DFT results

amorphous mixed oxide of indium, gallium and zinc in the atomic proportions 2:1:2, In atom (with a share of the trapped electrons; neighbours O at 2.16, 2.18, 2.32 and 2.36 Å; nearest metal In at 2.90 Å; 5.51 Å from the defect) at interstitial H (charge -1; as a hydroxyl; nearest metals In at 2.6 Å, In at 2.6 Å, Zn at 2.7 Å, Zn at 2.8 Å and Zn at 3.0 Å) by r2SCAN ΔSCF (remark: not checked against measurements; a learned potential made the glass; it may ionize in a larger cell; metals trap two of the electrons, and in HSE06 such forms are almost never as stable as charge +1; includes a lasting rearrangement of the glass; without the cell's charged background, about 0.2 eV higher per unit of positive charge) => In 3d core-level binding energy shift relative to the In average in the defect-free film -0.33 eV
Al$_7$InN$_8$ [No. 8], chromium interstitial defect, an ordered alloy by r²SCAN => Bader charge on Cr for defect charge state q = +3 1.45 e, Bader charge on Cr for defect charge state q = 0 -0.07 e
amorphous mixed oxide of indium, gallium and zinc in the atomic proportions 1:2:1, Zn atom (neighbours O at 1.91, 1.92, 2.04 and 2.39 Å; nearest metal Zn at 2.97 Å; 2.15 Å from the defect) at an O vacancy (charge +2; the missing O was bonded to 1 In, 1 Ga and 1 Zn; nearest metals Zn at 2.1 Å, Ga at 2.7 Å, In at 2.9 Å, Zn at 3.4 Å and Ga at 3.5 Å) by r²SCAN (remark: such values missed their lab check; a learned potential made the glass; includes a lasting rearrangement of the glass) => QCC C_Q for Zn-67 31.7 MHz, quadrupole asymmetry parameter η 0.55
free-standing Al$_2$O$_3$($\bar{2}$01) (θ parent phase, C2/m, thickness of 8 cation layers), indexed on a 11.8 × 2.9 × 5.6 Å cell, bare by r2SCAN+rVV10 (remark: not checked against measurements; the k-mesh can miss a band edge) => ionisation potential averaged over the two faces 7.93 eV, E$_{vac}$ − E$_{CBM}$ averaged over both faces 2.84 eV, calculated bandgap energy (counting any surface states) 5.10 eV
isolated neutral Ru–Ir atom pair, lowest electronic state found by scalar-relativistic r2SCAN => splitting between the two lowest-energy electron configurations found (R = 1.8 Å) 0.08 eV, splitting between the two lowest-energy electron configurations found (R = 2 Å) 0.30 eV
NH$_2$/H-terminated AlN(10$\bar{1}$0) (one NH$_2$ on each surface Al, one H on each surface N), band of the symmetric N-H stretch of weakly hydrogen-bonded NH2 bonded to Al (4 modes per cell) at the reacting site before the step N-H* + Hf(NMe2)4 → N-Hf(NMe2)3* + HNMe2, 0.9 nm² cell by r2SCAN+rVV10 => lowest harmonic normal-mode frequency within the band 3446 cm-1, max. harmonic freq. in the band 3457 cm-1
electron-induced heterolytic cleavage of gas-phase Bi(SH) into the Bi cation and the SH anion by CCSD(T)//ωB97X-D3(BJ) (remark: not checked against measurements; an atom's spin-orbit lowering may be too small) => thermochemical threshold E$_{th}$(0 K) 7.18 eV
gas-phase negative ion formation via e⁻ + CH$_3$CF$_2$CH$_3$ → CH$_3$CFCH$_3$⁻ + F, parent molecule: 2,2-difluoropropane by PBE0-D3(BJ)//ωB97X-D3(BJ) (remark: not checked against measurements) => thermochemical threshold E$_{th}$(0 K) 5.07 eV
nickel disilicide [No. 225], nickel-site cobalt by GGA-PBEsol (remark: not checked against measurements) => triply degenerate eigenvalue of the elastic dipole tensor (> 0 for dilatation of the crystal) -3.1 eV
isolated ZnO(0001) slab of 4 cation planes built from the P6_3mc wurtzite phase, 2×2 cell, with 2 × (F⁻ added on the positive face and H⁺ added on the negative face) per 36 Å² cell by LDA on r2SCAN+rVV10 geometries (remark: not checked against measurements) => specific surface energy (mean of both faces, relative to the crystal and free HF at 0 K) 0.37 J/m^2, E − E(bulk P63mc wurtzite + free HF) at 0 K 103.3 meV per cation
gaseous N,N'-diisopropyl-N'',N''-dimethylguanidine (Hguan), C atom (bonded to H, N and 2 C; C-N 1.45 Å, C-C 1.52 to 1.53 Å), isolated molecule by r2SCAN+rVV10 => bond length d(C-H) 1.11 Å
monoclinic hafnium oxide, vacant Hf lattice site, charge -4, no free-carrier scattering, 1e20 defects/cm³, averaged over directions by HSE06 (partly with r2SCAN force constants) + T-matrix and Boltzmann transport (remark: the same calculation in r2SCAN missed its lab check on dopants that give free carriers; the defect's scattering is probably a little low; the change in the bonds probably reaches beyond the atoms calculated; the host's anharmonic force constants fit less well than usual; a lower structure may have been missed; this charge state may not be the stable one) => lattice thermal conductivity suppression (1 − κ$_L$/κ$_L$,0) at room temperature 35 %, defect-induced thermal resistivity at room temperature 41 m K/kW
Si(111) covered with hydrogen except at the reacting site, band of the Si-H stretch of SiH bonded to three Si (2 modes per cell) at the reacting site before the step SiH2Cl2(g) → SiHCl2* + H* (at two neighbouring top atoms (bare Si and bare Si)), 1.2 nm² cell by r2SCAN+rVV10 => d$_{avg}$ of the bonds involved in the stretching mode 1.495 Å, Cartesian IFC between the bonded atoms in the bond direction 15.9 eV/Å²
anatase TiO2 with 2 La for Ti and 1 W for Ti in 8 formula units, lowest arrangement found, stress-free, space group P1, the ideal anatase cell's axes a ≤ b, single domain at 0 K and fixed strain by LDA (remark: the same calculation in r2SCAN+rVV10 missed its lab check; the anatase cell is probably only metastable; the anatase cell is partly reconstructed) => smallest principal value of the zero-frequency dielectric tensor 16.0, second-largest principal static dielectric constant 28.1, maximum static dielectric eigenvalue ε$_{max}$ 41.0
reaction Co(iPr-amd)* → Co(CH3CH(CH2)NC(CH3)NCH(CH3)CH3)* + H* on Co(0001), iPr-amd: N,N'-diisopropylacetamidinate by RPBE//rev-vdW-DF2 (remark: this method puts whole depositions too far uphill) => energy change of the surface reaction, each species adsorbed on its own 0.16 eV
molybdenum disilicide [No. 139], C11b structure, in tension along [001], other stresses relaxed by r²SCAN (remark: not checked against measurements; in r2SCAN an instability sets in before the peak) => engineering strain corresponding to the ideal tensile strength 17.5 %
amorphous mixed oxide of indium, gallium and zinc in the atomic proportions 3:1:2, Zn atom (bonded to 4 O at 1.94 to 2.00 Å) (the lower in coupling of 2 such), defect-free, quenched sample 2 by LAK on r2SCAN geometries (remark: such values missed their lab check; a learned potential made the glass) => QCC C_Q for Zn-67 6.2 MHz
pristine NiAl (110) facet, surface Al atom (bonded to 6 Ni and 2 Al, and to F of the adsorbate; 0.3 Å above the adsorbate-free surface's top heavy atom) beside adsorbed atomic F, coverage 1.08 per nm² by r2SCAN ΔSCF on r2SCAN+rVV10 geometries (remark: its lab check passed, but had no case like this; its calibration, in a metal, may not carry over) => Fermi-referenced Al 2p3/2 XPS binding energy calibrated to a single measured peak 72.59 eV
α-quartz silica, nitrogen interstitial defect, net spin 1 μB at charge -2 and 0 μB at charge -3, in a metastable form at charge -2 by HISS (remark: one charge is never the lowest (negative U); an unsure charge correction; such values missed their lab check) => Franck–Condon relaxation energy in charge state -2 after a vertical transition from charge state -3 2.04 eV, Franck–Condon relaxation energy in charge state -3 after a vertical transition from charge state -2 2.58 eV
amorphous WO3 with 4.1 OH per nm² (a model of tungsten's native oxide), reaction Mo(C6H6)2 → C12H11Mo* + H* (by C-H scission), 1.46 nm² cell, gas at 10 Pa by transition-state theory on rev-vdW-DF2//r2SCAN+rVV10 (remark: this method missed its lab check on sticking probabilities; a higher saddle may lie on the way; a lower path may exist; a structure isn't fully relaxed; an electron probably moves on adsorption; may be too low, as electrons probably enter the slab's coarsely sampled conduction band; one patch of a glass that a learned potential made; the adsorbed molecule is an ion; the path was followed in a higher electronic state; the product can fall back, so it assumes a further step that takes 1 s; with estimated vibrations) => lg(r$_{net}$ / s⁻¹) per site, competing pathways excluded, T = 150 °C -14.4, lg(r$_{net}$ / s⁻¹) per site, competing pathways excluded, T = 250 °C -13.4, lg(r$_{net}$ / s⁻¹) per site, competing pathways excluded, T = 350 °C -13.4, lg(r$_{net}$ / s⁻¹) per site, competing pathways excluded, T = 450 °C -13.4
B-doped wurtzite GaN with B on 4.17% of cation sites, (0001) film at +2% biaxial strain, one quasi-random Ga46B2N48 cell, single domain by GGA-PBEsol (remark: not checked against measurements) => piezoelectric stress coefficient e$_{33}$ 0.96 C m⁻², piezoelectric stress coefficient e$_{31}$ -0.22 C m⁻², piezoelectric stress coefficient e$_{15}$ -0.16 C m⁻², piezoelectric modulus e$_{31}$,f of a laterally clamped film -0.46 C m⁻²
the gas-phase reaction P(NEt2)3 → P(NHEt)(NEt2)2 + C2H4 by PBE0-D3(BJ) (remark: not checked against measurements) => ΔH‡ (298 K), one step 280.1 kJ/mol, one-step activation entropy at 298 K and 1 bar -4 J/(mol K)
m-HfO$_2$(010) with TiN(001) top and bottom electrodes and 3.7 additional O atoms per nm², Al on Ti's site (in the electrode's outer plane; nearest its centre are Al at 0.0 Å, O at 1.8 Å and N at 2.0 Å) in a stack by PBEsol on r2SCAN geometries (remark: atoms' shifts narrowly missed their lab check; one small model of the interface) => defect-induced initial-state Ti 2p CLS of a single atom at 3.0 Å from the centre of the defect 0.02 eV, defect-induced Ti 2p XPS binding energy shift in the initial-state approximation, averaged over the 3 atoms forming the lower-valued of 2 sets located 3.1 Å from the center of the defect 0.02 eV, defect-induced ΔE$_B$(Ti 2p) (initial state, one atom 3.1 Å from the defect center, higher of 2 distinct values there) 0.06 eV, defect-induced initial-state Ti 2p CLS of a single atom at 3.2 Å from the centre of the defect 0.04 eV, defect-induced initial-state Hf 4f CLS of a single atom at 3.2 Å from the centre of the defect -0.03 eV, defect-induced initial-state O 1s CLS of a single atom at 3.5 Å from the centre of the defect -0.01 eV
gas-phase dissociative electron attachment e⁻ + GeMeF2 → GeF2⁻ + CH3 by r2SCAN-D4//ωB97X-D3(BJ) (remark: not checked against measurements) => thermochemical threshold E$_{th}$(0 K) 0.16 eV
BN [F-43m], vacancy of B next to a vacancy of N, charge +2, spin 1, about C3v symmetry, nucleus: B with 4 N at 1.53 to 1.58 Å, 1.53 Å from the atom with the most spin, mean of 3 alike by DD-PBE0 on HSE06 geometries (remark: the sign means little, as η is near 1) => boron-11 quadrupole coupling constant (QCC) 0.29 MHz
the gas-phase dissociative ionization e⁻ + MoS → Mo⁺ + S + 2 e⁻ by CCSD(T)//ωB97X-D3(BJ) (remark: not checked against measurements; a large triples correction) => thermochemical threshold E$_{th}$(0 K) 10.81 eV
solid Ga(iPr-amd)3, molecular crystal, space group R3, 1 formula unit per primitive cell, hypothetical packing copied from the In analogue, an ordered model of a disordered crystal by PBE0-D4//rev-vdW-DF2 (remark: the same calculation in rev-vdW-DF2 missed its lab check on differences between like compounds) => ΔE$_{sub}$ (static, no vibrations) 114.6 kJ/mol, latent heat of sublimation at 298 K 111.2 kJ/mol, D4 dispersion contribution to the static sublimation energy 144.9 kJ/mol
zinc-blende SiGe [No. 216], silicon-site tantalum, an ordered alloy, in its lowest form at each charge by DD-r2SCAN (remark: not checked against measurements) => one third of the trace of the isotropic elastic dipole tensor, Tr(P)/3, in the -1 charge state with the Fermi energy at the valence-band edge (positive if the defect expands the lattice) 6.1 eV
gas-phase dissociative ionization e⁻ + GeCl2(OiPr) → GeCl(OiPr) + Cl⁺ + 2 e⁻ by PBE0-D3(BJ)//ωB97X-D3(BJ) (remark: not checked against measurements) => thermochemical threshold E$_{th}$(0 K) 14.94 eV
shorted capacitor of monoclinic (P21/c) ZrO2 (001) between Si-ended CoSi2(001) electrodes, 8 cation planes thick, clamped to the polar phase's lattice, twofold axis a along the polar phase's long axis, fluorite-type CoSi2 strained to fit the film, abrupt single-domain model by HSE06 band edges on the r2SCAN+rVV10 line-up (remark: this method missed its lab check) => Schottky barrier for electrons, averaged over the two electrodes 1.07 eV, mean VBO of the two electrode interfaces (E$_F$ − E$_V$) 4.27 eV
substrate-free ultrathin film of anatase-type TiO$_2$ (parent space group I41/amd, (100) orientation, 8 cation layers), at -2% biaxial strain, bare by r2SCAN+rVV10 (remark: not checked against measurements) => average bond length in cation layer 1 from the surface (averaged over both surfaces) 1.872 Å, average bond length in cation layer 2 from the surface (averaged over both surfaces) 1.933 Å, average bond length in cation layer 3 from the surface (averaged over both surfaces) 1.924 Å, average bond length in cation layer 4 from the surface (averaged over both surfaces) 1.933 Å
CH$_3$NH(a) → CH$_3$(a) + NH(a) on the molybdenum (321) surface by optB88-vdW//rev-vdW-DF2 (remark: the same calculation in rev-vdW-DF2 missed its lab check) => activation barrier relative to the adsorbed reactant 1.50 eV